Formula, Case, Method, Remark, Ionization potential [eV]
antimony(III) sulfide (Sb2S3), "2D sheet, ε_biax = +2.25% in plane", HSE06@PBE, -, 5.78
tungsten molybdenum sulfide (W2MoS6), "2D sheet, +2.4% uniaxial strain along the shortest lattice vector", PBEsol, -, 5.85
lead tin oxide (PbSnO2), "2D sheet, ε_biax = +1% in plane", PBE, doubtful, 5.48
elemental phosphorus (P), "2D sheet, ε_biax = -1.6% in plane", vdW-DF-C09, -, 4.91